Calculated properties

r2SCAN gives carbon at an interstitial site in m-hafnium oxide (net spin moment: 1 μB for charge -3, 0 μB for charge -4, metastable defect configuration for charge -4) (remark: one charge is never the lowest (negative U); the same atoms are lower as another defect; the host also self-traps holes; such energies were too low in their lab check) an Eem for hole capture at q = -4 (vertical, if radiative) of 2.25 eV.
HISS gives a cadmium-for-silicon substitution in β-silicon nitride (net magnetization 1 μB (q = +1), 2 μB (q = 0)) (remark: the spin is unsure; a lower electronic state was found; such values missed their lab check) an Eem for electron capture at q = +1 (vertical, if radiative) of 1.71 eV and a vertical optical ionization energy, hole to the valence band, initial charge state +1 of 4.92 eV.
r2SCAN gives a silver-for-silicon substitution in 4H-silicon carbide (at the h site of Si, total magnetic moment 1 μ_B for q = -2 and 0 μ_B for q = -3, metastable configuration for q = -3) (remark: such energies were too low in their lab check) an Eem for electron capture at q = -2 (vertical, if radiative) of 0.14 eV, a Franck-Condon photoionization energy for electron release from charge -3 of 0.61 eV, an Eem for hole capture at q = -3 (vertical, if radiative) of 1.99 eV and a vertical optical ionization energy, hole to the valence band, initial charge state -2 of 2.47 eV.
r2SCAN predicts that Au on Si's site next to interstitial F in diamond cubic Si (space group Fd-3m) (net spin 0 μB at charge +2 and 1 μB at charge +1) (remark: it has rearranged away from the named sites; one charge would lose its carrier to a band; such energies were too low in their lab check) has an Eem for electron capture at q = +2 (vertical, if radiative) of 0.76 eV.